DFT results

tetragonal CoPtRh2 (I-4m2, #119), same cell size and shape as RuRh2Pt / HSEsol / calculated band gap: 0.0 eV
orthorhombic Ag2SeSnTe2 (Cmc21, #36) / r2SCAN / calculated band gap: 0.2 eV
orthorhombic HfIr (Pmma, #51) / PBEsol / calculated band gap: 0.0 eV
stannite-type Cu2HgSiTe4 / HLE16 / calculated band gap: 0.6 eV
monoclinic CaH4Mg3N4 (P2, #3) / SOGGA / calculated band gap: 2.0 eV
tetragonal HgNa2Te2 (I4/mmm, #139) / LDA / calculated band gap: 0.7 eV
tetragonal BiBrCa4STe (I-4m2, #119) / HSE06 / calculated band gap: 1.9 eV
Ba2As (I4/mmm) / HSE06 / calculated band gap: 0.0 eV
Ti2NbAl9 (P-3m1) / HSEsol / calculated band gap: 0.0 eV
tetragonal AlCsF4 (P4/mmm, #123) / LDA / calculated band gap: 7.0 eV
orthorhombic B2MoNb (Pmc21, #26) / HSE06 / calculated band gap: 0.0 eV
orthorhombic Bi3O4Se2Y (Amm2, #38), (001) in-plane biaxial strain of +1%, no out-of-plane cell relaxation / HSE12s / calculated band gap: 2.0 eV
PbP2Te4 (R-3m) / MS-B86bl / calculated band gap: 0.4 eV
trigonal Al2MgSrZn2 (P-3m1, #164) / MS2 / calculated band gap: 0.0 eV
orthorhombic O3PtSr (Imma, #74), biaxial ε∥ = -1%, (100) plane / HSE06 / calculated band gap: 1.4 eV
monoclinic O3W (P21/c, #14) / r2SCAN / calculated band gap: 2.2 eV [measured: O3W (monoclinic, P21/c): band gap = 2.8 eV]